Simulation summary

We ran DD-PBE0 on HSE06 geometries on O on C's site next to Sn on C's site in C (Fd-3m) (charge -1, spin 1/2, about C1 symmetry) and found that its net spin on all the C atoms is 0.91 electrons, its net spin on all the O atoms is 0.09 electrons and its net spin on all the Sn atoms is 0.01 electrons. We ran HSE06 hybrid DFT on Hg replacing Si in 4H-silicon carbide (4H, charge state -1, S = 1/2, Si(h) site, approx. C1 symmetry) and found that its net spin on all the C atoms is 0.84 electrons, its net spin on all the Hg atoms is 0.11 electrons and its net spin on all the Si atoms is 0.05 electrons. We ran r2SCAN on HSE06 geometries on Zr replacing Hf next to C replacing O in HfO₂ (hafnia) (Pca2₁) (q = -1, S = 1/2, 4-fold coordinated O site with a mean Hf–O distance of 2.18 Å, approximate C1 symmetry) (remark: this charge is never the stable one; the electron may be partly the host's own) and found that its net spin on all the C atoms is 0.66 electrons, its net spin on all the Hf atoms is 0.06 electrons, its net spin on all the O atoms is 0.21 electrons and its net spin on all the Zr atoms is 0.07 electrons.